With vdW-DF3-opt1, we obtain for LiAgGa₂Te₄ [I4̄, no. 82] (+3.6% uniaxial strain along [110], other dimensions held) a computed band gap of 0.85 eV.
Calculations on Ca₂ZnO₃ [Pnma, no. 62] with MACE-MPA-0+D3(BJ) (machine-learned potential) (remark: without LO-TO splitting) yield a highest zone-center phonon of 549 cm⁻¹.
With DFT (LDA), we obtain for Ca₃In₂Ge [Cmmm, no. 65] (remark: doubtful) a density of states within about 0.2 eV of the Fermi level of 0.290 states/eV per atom.
Calculations on InAl₃AsSb₃ [Cm, no. 8] with PET-OMat-S (machine-learned potential) yield a lowest optical phonon at the zone centre (negative if imaginary) of 37.19 cm⁻¹.
With DFT (PBEsol), we obtain for Ag₃Au₃Zn₄ [C2/m, no. 12] a mean distance from Au to its 12 nearest neighbours of 2.833 Å and a mean distance from Ag to its 12 nearest neighbours of 2.829 Å.
Calculations on HfPdCoSi₂ [I4̄m2, no. 119] with PET-OMat-S (machine-learned potential) yield an elastic constant C44 of 74.34 GPa, a Poisson's ratio (Hill average) of 0.312, a longitudinal speed of sound in a polycrystal of 5.464 km/s, a transverse speed of sound in a polycrystal of 2.857 km/s and an elastic Debye temperature of 389.4 K.
Calculations on GaAl2BN4 [I-4] (-1% biaxial strain in the (001) plane) with SOGGA yield a volume of 9.2 Å³ per atom.
With WC, we obtain for Mg₃HgTe₄ [P4̄3m, no. 215] (at 2 GPa) a volume of 32.2 Å³ per atom.
With TM, we obtain for In4B2As3Sb3 [P3m1] (on the lattice of Ga4B2As3Sb3) a density of states within about 0.4 eV of the Fermi level of 0.250 states/eV per atom.
With DFT (r2SCAN), we obtain for BaCdW₂O₈ [I4̄m2, no. 119] (remark: doubtful) a hole mass (harmonic mean over directions) of 2.479 m_e.
With DFT (r2SCAN), we obtain for Pb₂Cd₂S₃Se [R3̄m, no. 166] (+3.6% shear strain between [1-100] and [0001]) (remark: without LO-TO splitting) a highest zone-center phonon of 253 cm⁻¹.
Calculations on GaAl₂As₂Sb [Pm, no. 6] with mBJ yield a computed band gap of 1.42 eV.